At the rev-vdW-DF2 level, adsorbed CHOH on Co(0001) (remark: some starts fell apart, so it may be short-lived) shows a shortest bond from adsorbate C to surface Co of 1.95 Å, a shortest bond from adsorbate H to surface Co of 1.63 Å, a C-H bond length within the adsorbate of 1.23 Å, a C-O bond length within the adsorbate of 1.37 Å and a O-H bond length within the adsorbate of 0.98 Å.